DFT results

* Na2HgPb in Cmcm, #63, r2SCAN structure, axes c < b < a: HSE06 + Boltzmann transport with a constant mean free path (remark: not checked against measurements) transverse orbital magnetoresistance Δρ/ρ (averaged over three axes, with field times mean free path at 100 T nm) 6.8 %, transverse orbital magnetoresistance Δρ/ρ (averaged over three axes, with field times mean free path at 1000 T nm) 170 %, longitudinal orbital magnetoresistance Δρ/ρ (averaged over three axes, with field times mean free path at 100 T nm) 2.8 %, longitudinal orbital magnetoresistance Δρ/ρ (averaged over three axes, with field times mean free path at 1000 T nm) 35 %
* Gd-doped layered hexagonal AlN (33.3% of cation sites, layers held flat), clamped to the wurtzite phase's (0001) plane at +3% biaxial strain, one quasi-random Al32Gd16N48 cell: r²SCAN+rVV10 (remark: not checked against measurements) energy relative to the wurtzite film 237.5 meV per formula unit
* a-InGaZnO (In:Ga:Zn = 1:2:1), Zn atom (bonded to 3 O and 1 H; to 4 O without the defect; 1.92 Å from the defect) at an O vacancy holding two H (charge 0; as two H on metals; the missing O was bonded to 1 In, 2 Ga and 1 Zn; nearest metals Zn at 1.9 Å, Ga at 2.0 Å, In at 2.2 Å, Ga at 3.0 Å and Ga at 3.2 Å): HSE06 on r²SCAN geometries (remark: such values missed their lab check; a learned potential made the glass; includes a lasting rearrangement of the glass) quadrupole coupling C_Q of ⁶⁷Zn 30.0 MHz
* Si(100)-(2×1), with one H on each dimer atom, etch step H(g) → H (on the site's neighbour Si), with none of the surface's bonds parted (the first reaction of H• near the Si-Si back bond of (*O)(*Si)(*SiH)SiH; O inserted in one of its back bonds), 1.18 nm² cell: HSE06-D3(BJ)//r²SCAN+rVV10 (remark: its k-points omit Γ, so the gap may be too wide) calculated gap of the thin slab with its surface states (before the step) 2.29 eV, highest occupied level of the slab (before the step, relative to vacuum) -5.59 eV, lowest unoccupied level of the slab (before the step, relative to vacuum) -3.31 eV, calculated gap of the thin slab with its surface states (with the products adsorbed) 0.88 eV
* breakup of the free HfCl3(NiPr2)⁻ ion into separated HfCl3 and NiPr2⁻ fragments: ωB97M-V//ωB97X-D3(BJ) (remark: not checked against measurements) dissociation energy at 0 K 4.21 eV
* (0001) surface of β-Si3N4 with 6.0 NH2 nm⁻² and 6.0 NH nm⁻², etch step (*N)2Si(OH)2 + HCOOH(g) → (*N)Si(OCHO)(OH)2 + *NH (HCOOH breaking the Si-N back bond; once the site has reacted with 1 H2O; the site also has a dative bond to *NH2), 1.50 nm² cell: r²SCAN+rVV10 (remark: not checked against measurements) adsorption energy before reaction (negative if bound) -0.75 eV, reaction energy (from the separated reactants to the product) -1.03 eV
* slab model of the monoclinic ZrO2 (001) surface (P21/c, free-standing, 6 cation layers), with 1 NH3 taken up on each face per 27 Å² cell: r²SCAN+rVV10 (remark: not checked against measurements; sensitive to the arrangement of H; the k-mesh can miss a band edge) ionisation energy (mean of both faces) 6.01 eV, electron affinity (mean of both faces) 2.31 eV, calculated band gap (counting any surface states) 3.70 eV
* one Au atom on free-standing monolayer 1H-WS2 with O in place of one S of the upper face, where it lands from above, in a periodic sheet of 81 atoms: HSE06+rVV10 on r²SCAN+rVV10 geometries highest filled level relative to the vacuum (on the atom's side) -5.50 eV, lowest empty level relative to the vacuum (on the atom's side) -4.26 eV
* polar orthorhombic (Pca21) ZrO2 with Al on 6.25% of the cation sites and compensating vacancies on 1.56% of the O sites, (001) film at +1% biaxial strain, one quasi-random Zr30Al2O63 cell, uniform polarization reversal with the polar and spacer layers swapping roles: DFT (LDA) (remark: the same calculation in r2SCAN+rVV10 missed its lab check; real films switch at far lower fields) intrinsic coercive field from the path's steepest slope (forward) 6.8 MV/cm, intrinsic coercive field from the path's steepest slope (backward) 3.6 MV/cm
* amorphous In-Ga oxide (In:Ga = 1:5), Ga atom (with a share of the trapped electrons; neighbours O at 1.90, 1.90 and 1.92 Å; nearest metal Ga at 2.56 Å; 1.35 Å from the defect) at an O vacancy (charge 0; the missing O was bonded to 4 Ga; nearest metals Ga at 1.3 Å, Ga at 1.6 Å, Ga at 2.3 Å, Ga at 2.3 Å and Ga at 3.4 Å): LAK ΔSCF on r²SCAN geometries (remark: not checked against measurements; a learned potential made the glass) core-level Ga 2p binding-energy shift (relative to its element's mean in the defect-free film) -0.50 eV
* SiH(CH3)3* → SiH(CH3)2* + CH3* on Co(0001): RPBE//rev-vdW-DF2 (remark: it probably has a faster way to split) energy of the transition state relative to the gas-phase reactant 2.32 eV
* ferroelectric Pca2_1 Hf0.5Zr0.5O2(001) film sandwiched between Mo(110) electrodes under short-circuit conditions, 8 cation planes thick, ordered alloy, bcc Mo strained to fit the film, abrupt single-domain model, polarization counted from cubic fluorite, with 1 O added for each outermost cation at its top interface, polarized away from the top interface: r²SCAN+rVV10 (remark: not checked against measurements) out-of-plane polarization in the film's middle as a share of the bulk's 92 %
* C at the Cu Σ3 (112)[1-10] symmetric tilt GB (fcc), one solute atom per 0.63 nm²: DFT-PBEsol (remark: the same calculation in r2SCAN missed its lab check) segregation energy from an interstitial site in bulk Cu (negative if bound) (most stable site) -0.61 eV
* aqueous conversion of [Fe(C4H5NO4)(H2O)3]⁺ (octahedral, sextet, ligand bound by 1 amine N and 2 carboxyl O) to [Fe(C4H6NO4)(OH)(H2O)2]⁺ (octahedral, sextet, ligand bound by 1 amine N and 2 carboxyl O, protonated at carboxyl O), balanced by liquid water; ligand, in any protonation state: L-aspartate: PBE0-D3(BJ)/SMD//B3LYP-D4 with no outer waters (remark: not checked against measurements) standard Gibbs energy change at 25 °C 13.5 kJ/mol
* SiF on Ni/Si-terminated NiSi(111): rev-vdW-DF2 shortest bond from adsorbate Si to surface Si 2.37 Å, shortest bond from adsorbate Si to surface Ni 2.52 Å, F-Si bond length within the adsorbate 1.62 Å
* reaction Sc(cyclo[CCHCHCHCH])* → Sc* + cyclo[CCHCHCHCH]* on Al/Sc-terminated Al3Sc(111) precovered with 10.3 N per nm², 1.16 nm² cell: harmonic transition-state theory on RPBE//rev-vdW-DF2 (remark: the surface itself rearranges; the layer rearranges into a higher form than its reference, and a lower one may exist; the barrier may be far too high, as the path may not begin at the reactant's lowest pose; the saddle has no imaginary mode on a rigid slab; may include a further rebuilding of the surface) log10 of the forward rate constant in s⁻¹ (200 °C) -1.5, log10 of the forward rate constant in s⁻¹ (300 °C) 1.0, log10 of the forward rate constant in s⁻¹ (400 °C) 2.8
* Sc3NiSi3 in C2/m, r2SCAN structure, axes b < a < c: DFT-PBEsol product ρλ of resistivity and mean free path (constant mean free path, from the conductivity's mean over directions) 24.1 ×10⁻¹⁶ Ω m²
* amorphous InGaZnO4, Ga atom (with a share of the trapped electrons; neighbours O at 1.86, 1.89 and 1.91 Å; nearest metal Ga at 2.53 Å; 1.38 Å from the defect) at an O vacancy (charge 0; the missing O was bonded to 2 Ga and 1 Zn; nearest metals Ga at 1.4 Å, Ga at 1.5 Å, Zn at 2.8 Å, In at 2.9 Å and In at 3.4 Å): DFT-r2SCAN (remark: such values missed their lab check; a learned potential made the glass; includes a lasting rearrangement of the glass) quadrupole coupling C_Q of ⁷¹Ga -16.0 MHz, field-gradient asymmetry η 0.48
* gas-phase reaction Zr(NEtMe)(OMe)3 → Zr(NHMe)(OMe)3 + C2H4: transition-state theory on r²SCAN-D4//PBE0-D3(BJ) (remark: not checked against measurements) log10 of the high-pressure rate constant in s⁻¹ (200 °C) -15.9, log10 of the high-pressure rate constant in s⁻¹ (300 °C) -10.6, log10 of the high-pressure rate constant in s⁻¹ (400 °C) -6.9
* one B atom filling a single Si vacancy 5.0 Å beneath the Si/Ti-terminated (210) facet of TiSi, axes b < c < a: BEEF-vdW on rescaled rev-vdW-DF2 geometries (remark: the same calculation in rev-vdW-DF2 missed its lab check on pure metals) substitution energy (B taken from gaseous BH3 minus 3/2 H2, Si returned to solid Si) -0.39 eV
* thermal ALD of CoSi2 on Si-terminated CoSi2(111) from CoCp(CO)2, then SiHCl3, then H2, doses: 10 Pa for 2 s then 100 Pa for 10 s then 100 Pa for 10 s, with 5 s purges: a mean-field microkinetic model on r²SCAN+rVV10//rev-vdW-DF2 (worse than guessing on published processes) (remark: this model missed its lab check; growth from the precursor alone may be false; the model has no sink for the precursor's carbon, so any that stays limits growth; saturation is unsure, as dense layers rebuild the surface; self-limited growth, off the film's composition) net Co growth per cycle (400 °C) 2.7 atoms/nm², net Si growth per cycle (400 °C) 2.7 atoms/nm²
* gas-phase dissociative ionization e⁻ + Ti(NMe2)(OH)3 → Ti(NMe2)(OH)2⁺ + OH + 2 e⁻: r²SCAN-D4//ωB97X-D3(BJ) (remark: not checked against measurements) thermochemical threshold energy at 0 K 11.05 eV
* pre-reaction complex for the gas-phase abstraction reaction GaF3 + SiH3 → GaF2 + SiH3F, doublet: ωB97X-D3(BJ) entropy at 298 K and 1 bar relative to the separated reactants -123.3 J/(mol K), Ga-Si distance (additional bond between the two reactants) 2.70 Å, Ga-Si Mayer bond order (additional bond between the two reactants) 0.35, total Hirshfeld charge on the first reactant's atoms -0.27 e, net spin population on the first reactant's atoms 0.36
* gas-phase reaction Si(CH3)3(NHSi(CH3)3) + Si(OH)2(OSiH3)2 → Si(CH3)3(OSi(OH)(OSiH3)2) + Si(CH3)3(NH2), second reactant: a molecular model of a geminal silanol; surface modeled: silica: r²SCAN-D4//ωB97X-D3(BJ) (remark: not checked against measurements) reaction enthalpy at 298 K -61.3 kJ/mol
* gaseous AlCl2, name: aluminium dichloride: PBE0-D3(BJ)//ωB97X-D3(BJ) (remark: not checked against measurements) vertical ionization energy 8.90 eV, vertical electron affinity 1.73 eV, adiabatic electron affinity 2.22 eV, anion vertical detachment energy 2.73 eV
* a-InGaZnO (In:Ga:Zn = 2:2:1), O atom (bonded to 1 In, 1 Ga and 2 Zn at 1.91 to 2.29 Å), defect-free, quenched sample 4: r²SCAN with semicore states (remark: such values missed their lab check; a learned potential made the glass) quadrupole coupling C_Q of ¹⁷O -3.49 MHz
* a-InGaZnO (In:Ga:Zn = 3:1:2), Zn atom (bonded to 3 O; to 4 O without the defect; 1.58 Å from the defect) at an O vacancy (charge 0; the missing O was bonded to 3 In and 1 Zn; nearest metals Zn at 1.6 Å, In at 1.9 Å, In at 2.5 Å, In at 2.9 Å and In at 3.1 Å): HSE06 on r²SCAN geometries (remark: such values missed their lab check; a learned potential made the glass; it may ionize in a larger cell) quadrupole coupling C_Q of ⁶⁷Zn 22.6 MHz
* quartz (silicon dioxide) in P3221, #154, complex of a Hf-on-Si substitution and a C-on-Si substitution (Hf_{Si}–C_{Si}), charge 0, C1 symmetry, local vibrational mode: the 3rd highest of 5, in a phonon gap: DFT-r2SCAN (remark: the structure may be metastable in r2SCAN) share of the mode's kinetic energy (on the defect's C) 0.47, share of the mode's kinetic energy (on an O 1.42 Å from the defect's C) 0.15, share of the mode's kinetic energy (on an O 1.39 Å from the defect's C) 0.13, share of the mode's kinetic energy (on a nearby Si) 0.03, share of the mode's kinetic energy (on an O 1.36 Å from the defect's C) 0.03, share of the mode's kinetic energy (on an O 1.40 Å from the defect's C) 0.02
* slab model of the monoclinic Hf0.5Zr0.5O2 (111) surface (P21/c, free-standing, 5 cation layers), Hf and Zr in alternate planes, with 4 × (O replaced by NH) on each face per 49 Å² cell: r²SCAN+rVV10 (remark: not checked against measurements; sensitive to the arrangement of H) effective coordination number in cation layer 1 (counted from the face with the higher vacuum level) 5.5, effective coordination number in cation layer 2 (counted from the face with the higher vacuum level) 6.8, effective coordination number in cation layer 3 (counted from the face with the higher vacuum level) 6.7, effective coordination number in cation layer 4 (counted from the face with the higher vacuum level) 6.8, effective coordination number in cation layer 5 (counted from the face with the higher vacuum level) 5.6
* antipolar orthorhombic (Pbca) HfO2 with Ce on 25% of the cation sites, stress-free, one quasi-random Hf24Ce8O64 cell: DFT-PBEsol (remark: not checked against measurements) energy relative to the polar Pca21 phase 0.0 meV per formula unit
* Lu-doped polar orthorhombic ZrO2 (Pca2₁) with Lu on 18.8% of cation sites and charge-compensating vacancies on 4.69% of O sites, stress-free, one quasi-random Zr26Lu6O61 cell: HSE06 on r²SCAN+rVV10 geometries (remark: not checked against measurements; the polar phase is strongly distorted) calculated band gap (counting any defect levels) 5.12 eV
* S substituting for Ni at the coincidence interface of Si-terminated NiSi2(111) with Ti-terminated TiN(111), one solute atom per 0.88 nm², matched at 7:12 surface cells, rotated by 10.9°, TiN strained by -2.8% and -2.8%: DFT-PBEsol (remark: the same calculation in r2SCAN missed its lab check; an idealized interface, with no sites tried inside the TiN; the conductor would break within itself first) Rice-Wang change in the work of separation per solute atom (negative if embrittling) (solute on the NiSi2 fracture surface) -0.75 eV